DFT results

MgCd3O4 [Pm-3m] was studied in r²SCAN+rVV10 (remark: doubtful: it includes the strain energy of another functional's geometry), where its ΔH$_{mix}$ relative to MgO (Fm$\bar{3}$m) and CdO (Fm$\bar{3}$m) equals 108.2 meV/atom.
ordered Mg$_{0.5}$Cd$_{0.5}$O [P4/mmm, No. 123] was studied in PBE (remark: doubtful: it includes the strain energy of another functional's geometry), where its ΔH$_{mix}$ relative to MgO (Fm$\bar{3}$m) and CdO (Fm$\bar{3}$m) equals 131.0 meV/atom.